compound; system; functional; remark; result
Sc in place of Al at the 180° domain wall on (11-20) in wurtzite AlN; the armchair inversion boundary, charge 0, one defect per 107 Å² of wall, wall moving held flat; LDA on r²SCAN+rVV10 geometries; not checked against measurements; "barrier to the wall stepping through the defect in the more favourable direction 1.771 eV; barrier to the wall stepping through the defect in the less favorable direction 1.772 eV; highest overall energy barrier for domain-wall motion past the defect in the easier direction 2.039 eV; ΔE_barrier for the DW to pass the defect, overall, harder direction 2.039 eV; domain-wall motion barrier without the defect, for the same wall area 1.946 eV"
chromium substituting for aluminum at the 180-degree domain wall on (10-10) in wurtzite AlN; the zigzag inversion boundary IDB*, charge 0, one defect per 93 Å² of wall, wall moving held flat; LDA on r²SCAN+rVV10 geometries; "not checked against measurements; one structure has almost no gap"; "barrier to the wall stepping through the defect in the more favourable direction 2.665 eV; barrier to the wall stepping through the defect in the less favorable direction 2.930 eV; highest overall energy barrier for domain-wall motion past the defect in the easier direction 3.247 eV; ΔE_barrier for the DW to pass the defect, overall, harder direction 3.255 eV"
Si in place of Hf at the 180° domain wall on (010) in polar orthorhombic (Pca21) HfO2; with the tetragonal pattern reversed and the polar layers in register, which is locally Pbca, at +1% biaxial strain across the polar axis, charge 0, defect at (0, 0, 0) of the non-polar parent's cell, one defect per 53 Å² of wall, wall moving with oxygen crossing the cation plane; PBEsol on r²SCAN+rVV10 geometries; "not checked against measurements; a lower path may be missing"; "barrier to the wall stepping through the defect in the more favourable direction 0.732 eV; barrier to the wall stepping through the defect in the less favorable direction 1.171 eV; highest overall energy barrier for domain-wall motion past the defect in the easier direction 1.323 eV; ΔE_barrier for the DW to pass the defect, overall, harder direction 1.324 eV"
magnesium substituting for aluminum at the 180-degree domain wall on (10-10) in wurtzite AlN; the zigzag inversion boundary IDB*, charge -1, one defect per 93 Å² of wall, wall moving held flat; PBEsol on r²SCAN+rVV10 geometries; "not checked against measurements; uncorrected for its images' field, which can attract the wall"; "barrier to the wall stepping through the defect in the more favourable direction 2.780 eV; barrier to the wall stepping through the defect in the less favorable direction 2.980 eV; highest overall energy barrier for domain-wall motion past the defect in the easier direction 2.980 eV; ΔE_barrier for the DW to pass the defect, overall, harder direction 3.014 eV"
Sc in place of Li at the 180° domain wall on (11-20) in R3c LiNbO3; the Y wall, charge +2, defect at (0.25, 0.25, 0.25) of the non-polar parent's rhombohedral cell, one defect per 82 Å² of wall; HSE06 on r²SCAN+rVV10 geometries; "not checked against measurements; uncorrected for its images' field, which can attract the wall"; "barrier to the wall stepping through the defect in the more favourable direction 0.639 eV; barrier to the wall stepping through the defect in the less favorable direction 0.693 eV; highest overall energy barrier for domain-wall motion past the defect in the easier direction 0.758 eV; ΔE_barrier for the DW to pass the defect, overall, harder direction 0.760 eV"
Zr in place of Hf at the 180° domain wall on (110) in polar orthorhombic (Pca21) Hf0.5Zr0.5O2; with the tetragonal pattern reversed and the polar layers in register, cations ordered in planes that alternate along c, charge 0, defect at (0, 0, 0) of the non-polar parent's cell, one defect per 74 Å² of wall, wall moving with oxygen crossing the cation plane; r²SCAN+rVV10; "not checked against measurements; depends on the cell's width"; "barrier to the wall stepping through the defect in the more favourable direction 0.202 eV; barrier to the wall stepping through the defect in the less favorable direction 0.203 eV; highest overall energy barrier for domain-wall motion past the defect in the easier direction 0.247 eV; ΔE_barrier for the DW to pass the defect, overall, harder direction 0.247 eV; domain-wall motion barrier without the defect, for the same wall area 0.245 eV"
yttrium substituting for aluminum at the 180-degree domain wall on (21-30) in wurtzite AlN; an IDB* with a kink every 2½ cells, whose step moves those kinks, at +2% biaxial strain across the polar axis, charge 0, one defect per 82 Å² of wall; PBEsol on r²SCAN+rVV10 geometries; not checked against measurements; "barrier to the wall stepping through the defect in the more favourable direction 0.560 eV; barrier to the wall stepping through the defect in the less favorable direction 0.581 eV; highest overall energy barrier for domain-wall motion past the defect in the easier direction 0.910 eV; ΔE_barrier for the DW to pass the defect, overall, harder direction 0.973 eV; domain-wall motion barrier without the defect, for the same wall area 0.752 eV"
Al on the Hf sublattice at the 180° domain boundary on (010) in polar orthorhombic HfO2 (Pca2_1, No. 29); with the tetragonal pattern reversed and the polar layers in register, which is locally Pbca, at -2% biaxial strain across the polar axis, charge -1, defect at (0, 0, 0) of the non-polar parent's cell, one defect per 52 Å² of wall, wall moving with oxygen crossing the cation plane; r²SCAN on r²SCAN+rVV10 geometries; "not checked against measurements; uncorrected for its images' field, which can attract the wall"; "barrier to the wall stepping through the defect in the more favourable direction 0.600 eV; barrier to the wall stepping through the defect in the less favorable direction 0.834 eV; highest overall energy barrier for domain-wall motion past the defect in the easier direction 0.991 eV; ΔE_barrier for the DW to pass the defect, overall, harder direction 1.001 eV"
Fe in place of Ti at the 180° domain wall on (100) in tetragonal BaTiO3; with a and b clamped to SrTiO3, charge -1, defect at (0.5, 0.5, 0.5) of the non-polar parent's cell, one defect per 65 Å² of wall, wall moving held flat; LDA on r²SCAN+rVV10 geometries; "not checked against measurements; uncorrected for its images' field, which can attract the wall; may not be converged with the cell's length"; "barrier to the wall stepping through the defect in the more favourable direction 0.233 eV; barrier to the wall stepping through the defect in the less favorable direction 0.234 eV; highest overall energy barrier for domain-wall motion past the defect in the easier direction 0.356 eV; ΔE_barrier for the DW to pass the defect, overall, harder direction 0.356 eV"
As in place of N at the 180° domain wall on (21-30) in wurtzite GaN; an IDB* with a kink every 2½ cells, whose step moves those kinks, charge 0, one defect per 87 Å² of wall; r²SCAN on r²SCAN+rVV10 geometries; not checked against measurements; "barrier to the wall stepping through the defect in the more favourable direction 0.911 eV; barrier to the wall stepping through the defect in the less favorable direction 0.920 eV; highest overall energy barrier for domain-wall motion past the defect in the easier direction 1.278 eV; ΔE_barrier for the DW to pass the defect, overall, harder direction 1.315 eV; domain-wall motion barrier without the defect, for the same wall area 1.135 eV"
wurtzite ZnO, 180° DW, (10-10) wall plane, V_O at the wall; the zigzag inversion boundary IDB*, charge 0, one defect per 101 Å² of wall, wall moving held flat; r²SCAN on r²SCAN+rVV10 geometries; not checked against measurements; "barrier to the wall stepping through the defect in the more favourable direction 1.396 eV; barrier to the wall stepping through the defect in the less favorable direction 1.425 eV; highest overall energy barrier for domain-wall motion past the defect in the easier direction 1.568 eV; ΔE_barrier for the DW to pass the defect, overall, harder direction 1.568 eV; domain-wall motion barrier without the defect, for the same wall area 1.477 eV"
wurtzite AlN, 180° DW, (21-30) wall plane, V_N at the wall; an IDB* with a kink every 2½ cells, whose step moves those kinks, charge +3, one defect per 123 Å² of wall; PBEsol on r²SCAN+rVV10 geometries; "not checked against measurements; uncorrected for its images' field, which can attract the wall"; "barrier to the wall stepping through the defect in the more favourable direction 0.228 eV; barrier to the wall stepping through the defect in the less favorable direction 0.229 eV; highest overall energy barrier for domain-wall motion past the defect in the easier direction 1.896 eV; ΔE_barrier for the DW to pass the defect, overall, harder direction 2.225 eV"
Ge on the Zr sublattice at the 180° domain boundary on (010) in polar orthorhombic ZrO2 (Pca2_1, No. 29); with the tetragonal pattern kept and the polar layers in register, charge 0, defect at (0, 0, 0) of the non-polar parent's cell, one defect per 54 Å² of wall, wall moving with oxygen staying in its cation tetrahedron; HSE06 on r²SCAN+rVV10 geometries; "not checked against measurements; the wall slides freely from some places; no true barrier, as the top lies below an end in this method"; "barrier to the wall stepping through the defect in the more favourable direction -0.006 eV; barrier to the wall stepping through the defect in the less favorable direction 0.258 eV"
Zn in place of Li at the 180° domain wall on (11-20) in R3c LiNbO3; the Y wall, charge +1, defect at (0.25, 0.25, 0.25) of the non-polar parent's rhombohedral cell, one defect per 82 Å² of wall; r²SCAN on r²SCAN+rVV10 geometries; "not checked against measurements; uncorrected for its images' field, which can attract the wall"; "barrier to the wall stepping through the defect in the more favourable direction 0.220 eV; barrier to the wall stepping through the defect in the less favorable direction 0.242 eV; highest overall energy barrier for domain-wall motion past the defect in the easier direction 0.273 eV; ΔE_barrier for the DW to pass the defect, overall, harder direction 0.279 eV"
substitutional Al on the Zr site with a paired O vacancy at the 180° domain boundary on the (010) plane in polar Pca2₁ ZrO2; with the tetragonal pattern reversed and the polar layers in register, which is locally Pbca, charge +1, defect at (0, 0, 0) and (-0.25, -0.25, 0.25) of the non-polar parent's cell, 3-fold O site, one defect per 54 Å² of wall, wall moving with oxygen crossing the cation plane; r²SCAN+rVV10; "not checked against measurements; uncorrected for its images' field, which can attract the wall"; "barrier to the wall stepping through the defect in the more favourable direction 0.404 eV; barrier to the wall stepping through the defect in the less favorable direction 0.404 eV; highest overall energy barrier for domain-wall motion past the defect in the easier direction 0.911 eV; ΔE_barrier for the DW to pass the defect, overall, harder direction 0.949 eV"
F on the O sublattice at the 180° domain boundary on (010) in polar orthorhombic HfO2 (Pca2_1, No. 29); with the tetragonal pattern kept and the polar layers in register, charge +1, defect at (0.25, 0.75, 0.25) of the non-polar parent's cell, 3-fold O site, one defect per 53 Å² of wall, wall moving with oxygen staying in its cation tetrahedron; LDA on r²SCAN+rVV10 geometries; "not checked against measurements; uncorrected for its images' field, which can attract the wall"; "barrier to the wall stepping through the defect in the more favourable direction 0.244 eV; barrier to the wall stepping through the defect in the less favorable direction 0.245 eV; highest overall energy barrier for domain-wall motion past the defect in the easier direction 0.256 eV; ΔE_barrier for the DW to pass the defect, overall, harder direction 0.261 eV"